{"formula": "α-SnS", "sg": "Pnma", "xc": "HSE06 + spin-orbit coupling", "a-axis electrical conductivity per relaxation time σ/τ of the undoped material at 600 K [×10¹⁸ per Ω m s]": 0.0078, "a-axis electrical conductivity per relaxation time σ/τ of the undoped material at 900 K [×10¹⁸ per Ω m s]": 0.12, "undoped electrical conductivity over relaxation time along the b axis at 600 K [×10¹⁸ per Ω m s]": 0.0092, "undoped electrical conductivity over relaxation time along the b axis at 900 K [×10¹⁸ per Ω m s]": 0.14, "intrinsic c-axis conductivity per unit relaxation time (σc/τ) at T = 600 K [×10¹⁸ per Ω m s]": 0.0057, "intrinsic c-axis conductivity per unit relaxation time (σc/τ) at T = 900 K [×10¹⁸ per Ω m s]": 0.087}
{"formula": "Cd1 Ge1 N2", "sg": "I-42d, no. 122", "case": "at 600 kelvin", "xc": "r²SCAN", "κL along a in a single 100 nm grain [W/(m·K)]": 5.6, "lattice thermal conductivity along the b axis within a single 100 nm grain [W/(m·K)]": 5.6, "c-axis κph within one 100 nm crystallite [W/(m·K)]": 5.0}